DFT results

RPBE ΔSCF on r2SCAN+rVV10 geometries gives a surface W atom (bonded to 10 W, and to 2 C of the adsorbate; 0.2 Å above the adsorbate-free surface's top heavy atom; one of 2 alike) beside intact adsorbed MgCp2 on clean (110) surface of tungsten (at a coverage of 0.88/nm²) (remark: its lab check passed, but had no case like this; partly dissociated, with a bond stretched by over 18%) a W 4f7/2 BE (vs. EF, one-point calibration to experiment) of 31.31 eV and a XPS chemical shift of W 4f7/2 from the substrate component of -0.08 eV.